{"compound": "a-SiO2 (4.1 OH/nm²)", "system": "reaction O-H* + Ru(cymene)(chd) → O-Ru(cymene)(chd·H)* (Ru(cymene)(chd) = (1,3-cyclohexadiene)(p-cymene)ruthenium) at a full inhibitor layer of acetic acid (bound by AcOH + OH* → C2H3O2* + H2O; 3.4 per nm²), less one molecule per cell,, 1.45 nm² supercell", "method": "rev-vdW-DF2//r²SCAN+rVV10", "remark": "not checked against measurements; an unconfirmed saddle; one patch of a glass that a learned potential made; the slab has a lower form", "ETS relative to the separated reactants [eV]": -0.13, "activation energy Ea referenced to the adsorbed state [eV]": 0.71, "shift of the transition-state energy by the inhibitor, inhibited less uninhibited surface, each at its best site [eV]": 0.35}